Simulation summary

r²SCAN run on FeGa₂Se₄ (I4̄, #82) finished: effective mass of holes in the a–b plane = 3.3 m_0, hole effective mass along the c axis = 41 m_0